## dissociation of adsorbed W(CH) into W* and CH* on W(110)
rev-vdW-DF2 results
breaking W-C bond distance at the TS: 2.73 Å
ν_imag of the transition state (magnitude, slab frozen): 28 cm⁻¹
net atomic Bader charges summed over the adsorbate in the transition state: -1.06 e
ΔZPE‡ (forward): 0.00 eV